DFT results

[the study of a defect (r2SCAN, against HSE06's band edges)] 3R-AlCuO2, interstitial K atom (K_i): defect formation energy (DFE) with EF at the center of the band gap, under defect-favoring growth conditions = 5.45 eV
[the study of a defect (r2SCAN, against HSE06's band edges)] Sc2Se3 (Fddd), interstitial Ag: defect formation energy (DFE) with EF at the center of the band gap, under defect-favoring growth conditions = 0.38 eV, interstitial formation energy at mid-gap (elemental reference) = 0.38 eV
[the study of a defect (r2SCAN+rVV10, against HSE06's band edges)] PbS (Pnma), In-on-Pb substitution (In_Pb): defect formation energy (DFE) with EF at the center of the band gap, under defect-favoring growth conditions = 0.31 eV
[the study of a defect (r2SCAN, against HSE06's band edges)] Ag6GeO4(SO4) (I41/amd), Ga on Ge's site: defect formation energy (DFE) with EF at the center of the band gap, under defect-favoring growth conditions = 1.29 eV
[the study of a defect (r2SCAN+rVV10, against HSE06's band edges)] ordered GaSb0.75As0.25 (I-42m), interstitial C atom (C_i): defect formation energy (DFE) with EF at the center of the band gap, under defect-favoring growth conditions = 4.08 eV, interstitial formation energy at mid-gap (elemental reference) = 4.08 eV
[the study of a defect (r2SCAN+rVV10, against HSE06's band edges)] Ga2Te3 (Cc), Cr on Ga's site: defect formation energy (DFE) with EF at the center of the band gap, under defect-favoring growth conditions = 0.94 eV, E_form (lowest-energy defect site, midgap EF, growth conditions favouring the defect) = 0.94 eV
[the study of a defect (r2SCAN+rVV10, against HSE06's band edges)] Cu2InAlTe4 (I-4), Fe on Al's site: defect formation energy (DFE) with EF at the center of the band gap, under defect-favoring growth conditions = 0.28 eV
[the study of a defect (r2SCAN, against HSE06's band edges)] wurtzite SiC, Cr-on-Si substitution (Cr_Si): defect formation energy (DFE) with EF at the center of the band gap, under defect-favoring growth conditions = 1.70 eV
[the study of a defect (r2SCAN+rVV10, against HSE06's band edges, with one trapped carrier's self-interaction removed)] SiTeS (P2_1/c), Bi-on-Si substitution (Bi_Si): defect formation energy (DFE) with EF at the center of the band gap, under defect-favoring growth conditions = 1.87 eV
[the study of a defect (r2SCAN, against HSE06's band edges)] K2NiF4-type Ca2GeO4, N-on-O substitution (N_O): defect formation energy (DFE) with EF at the center of the band gap, under defect-favoring growth conditions = 2.29 eV
[the study of a defect (r2SCAN+rVV10, against HSE06's band edges)] Ag2GeSe2S (Cmc21), interstitial Zn: defect formation energy (DFE) with EF at the center of the band gap, under defect-favoring growth conditions = 1.51 eV, interstitial formation energy at mid-gap (elemental reference) = 0.11 eV
[the study of a defect (r2SCAN, against HSE06's band edges)] wurtzite InAs (P6_3mc), Co-on-In substitution (Co_In): defect formation energy (DFE) with EF at the center of the band gap, under defect-favoring growth conditions = 1.42 eV